PdIn on a 3C-SiC (110) substrate | DFT-r2SCAN | specific interface energy γi 1.82 J/m2
Ta on a CdS (0001) substrate | DFT-r2SCAN | specific interface energy γi -0.32 J/m2